Calculated properties

CIPS (copper indium phosphorus sulfide), holes by r²SCAN+SOC => maximum S²σ/τ at 300 K 22 ×10¹⁰ W/(m K² s), maximum S²σ/τ at 600 K 39 ×10¹⁰ W/(m K² s), maximum S²σ/τ at 900 K 42 ×10¹⁰ W/(m K² s)
SbAsO$_4$ [P2$_1$/m], CB electrons by HSE06+SOC => maximum S²σ/τ at 300 K 17 ×10¹⁰ W/(m K² s), maximum S²σ/τ at 600 K 47 ×10¹⁰ W/(m K² s), maximum S²σ/τ at 900 K 72 ×10¹⁰ W/(m K² s)